First-principles data

crystal & case & method & remark & result \\
\hline
the aqueous cleavage of the Si-O bond of Si(OSiH3)2(OH)-OH (a cluster model of SiO2) by F⁻ with NH4⁺ & 3 further explicit waters, etchant at 1 mol/L, its parts already together, associative path & LC-ωPBE-D3(BJ)/SMD//B3LYP-D4 & this method missed its lab check & activation free energy at 25 °C (largest rise from the reactants or any earlier minimum) 67.9 kJ/mol; log10 of the Eyring rate constant per bond (s⁻¹) at 25 °C and 1 M preassociated etchant 0.9 \\
the aqueous cleavage of the Si-O bond of Si(OH)F2-OSiH3 (a cluster model of SiO2) by H3PO4 & 4 further explicit waters, etchant at 1 mol/L, associative path & ωB97M-V/SMD//B3LYP-D4 & this method missed its lab check & activation free energy at 25 °C (largest rise from the reactants or any earlier minimum) 48.0 kJ/mol; log10 of the Eyring rate constant per bond (s⁻¹) at 25 °C and 1 M etchant 4.4; common logarithm of the per-bond second-order rate constant k$_2$ in L mol⁻¹ s⁻¹ (Eyring theory, 25 °C, infinite dilution) 4.4 \\
HF$_2$⁻-induced splitting of SiF$_3$-N(CH$_3$)SiH$_3$ (SiCN model cluster) at its Si–N bond under aqueous conditions & 3 extra explicit H2O, [etchant] = 1 M, associative pathway & ωB97M-V/C-PCM//B3LYP-D4 & this method missed its lab check; ωB97M-V's Si-N barriers are far below those from measured etch rates & activation free energy at 25 °C (largest rise from the reactants or any earlier minimum) 33.6 kJ/mol; log10 of the Eyring rate constant per bond (s⁻¹) at 25 °C and 1 M etchant 6.9 \\
the aqueous cleavage of the Zr-O bond of ZrF3-OZr(OH)3 (a cluster model of ZrO2) by H3PO4 & 3 further explicit waters, etchant at 1 mol/L, a path on which the metal first binds the new group & r²SCAN-D4/SMD//B3LYP-D4 & this method missed its lab check; the metal has fewer neighbors than in many solids, so may react far more easily than its film; the metal may hold too few waters; ωB97M-V's barriers on metals are below measured ones; forms with a further bridge, which can be much lower, were left out & activation free energy at 25 °C (largest rise from the reactants or any earlier minimum) 44.9 kJ/mol; log10 of the Eyring rate constant per bond (s⁻¹) at 25 °C and 1 M etchant 4.9 \\
cleavage of Si-O in Si(OH)$_3$-OB(OH)$_2$ (cluster model for borosilicate glass) by HF$_2$⁻/NH$_4$⁺ in aqueous media & 3 extra explicit H2O, [preassociated etchant] = 1 M, associative mechanism & r²SCAN-D4/SMD//B3LYP-D4 & this method missed its lab check & activation free energy at 25 °C (largest rise from the reactants or any earlier minimum) 37.9 kJ/mol; log10 of the Eyring rate constant per bond (s⁻¹) at 25 °C and 1 M preassociated etchant 6.2 \\
HCl-assisted H$_2$O$_2$ oxidation of the Si–H bond in Si(SiH$_3$)(OH)$_2$-H in water (Si cluster model) & 3 extra explicit H2O, preassociated etchant at 1 mol/L, multistep oxidation & ωB97M-V/SMD//B3LYP-D4 & this method missed its lab check & activation free energy at 25 °C (largest rise from the reactants or any earlier minimum) 107.6 kJ/mol; log10 of the Eyring rate constant per bond (s⁻¹) at 25 °C and 1 M preassociated etchant -6.1 \\
water attack on cluster-modeled SiO$_2$ (Si(OH)$_3$-OSi(OSiH$_3$)$_3$) with Si-O bond rupture in aqueous solution & 3 additional explicit water molecules, pure water, associative pathway, not the lowest one found & PBE0-D3(BJ)/SMD//B3LYP-D4 & this method missed its lab check & activation free energy at 25 °C (largest rise from the reactants or any earlier minimum) 76.8 kJ/mol \\
wet-etch reaction in which aqueous F⁻ breaks the Si-H bond of a Si(SiH$_3$)(SnH$_3$)(OH)-H cluster modeling SiGeSn & 3 extra explicit H2O, [etchant] = 1 M, associative pathway & PBE0-D3(BJ)/SMD//B3LYP-D4 & this method missed its lab check & activation free energy at 25 °C (largest rise from the reactants or any earlier minimum) 78.6 kJ/mol; log10 of the Eyring rate constant per bond (s⁻¹) at 25 °C and 1 M etchant -1.0 \\